Calculated properties

| formula | symmetry | system | functional | remark | result |
|---|---|---|---|---|---|
| Sn3NiAu3 | R-3 | - | hybrid DFT (HSE06) | - | ΔE_f 0.0 eV atom⁻¹ |
| NiMgAs | F-43m | - | PET-OMat-S (machine-learned potential) | - | bulk modulus B_0 90 GPa |
| BaMg2LaNi | P4/mmm | - | DFT (PBEsol) | - | crystal density 4.526 g/cm^3; mean NN distance 2.799 Å; unit-cell parameter a 5.265 Å; c 5.075 Å; mean Ni-site bond distance (CN = 6) 2.601 Å |
| MoTa7 | I4/mmm | - | DFT (PBEsol) | without LO-TO splitting | top zone-centre optical mode 197 cm^-1 |
| InCo2Mn | Fm-3m | in the unit cell of MnCo2Al | PBEsol+SOC | - | calculated energy gap 0.0 eV |
| C5N4 | R3c | [1-100], [11-20] shear strain component = +6.75% | HSE06+D3 | - | mean NN distance 1.184 Å; minimum first-shell coordination distance d_min of N 1.147 Å; longest N bond length in the first coordination shell 1.148 Å |
| KAsHf2O6 | Amm2 | at a pressure of 6 GPa | PET-OMAD-S (machine-learned potential) | - | cell volume per atom 13 Å³/atom |
| In3AlNAs3 | P3m1 | +2.4% biaxial strain in the (0001) plane, other dimensions held | r2SCANh | - | calculated energy gap 0.2 eV |
| MnTlF6 | R-3 | - | DFT (PBEsol) | - | v_t (polycrystal) 1.526 km/s; θ_D from elastic constants 198.1 K |
| InAuSTe | R3m | - | rSCAN | - | density of states within about 0.2 eV of the Fermi energy 0.272 states/eV per atom |
| Pd5Ru4 | I4/mmm | - | hybrid DFT (HSE06) | - | cell volume per atom 14 Å³/atom |
| Cu2Ag7 | P-31m | at 3 GPa | rMS-RPBEl | - | calculated energy gap 0.0 eV |